DFT results

wurtzite InN [P63mc], As on N's site, neutral by DFT (PBEsol) (remark: the host's gap nearly or wholly closes in this functional) -> k$_{stretch}$(As–In) for the 3 nearest In atoms 9.5 eV/Å², bond-stretching force constant k between As and its 4th closest In atom 8.4 eV/Å²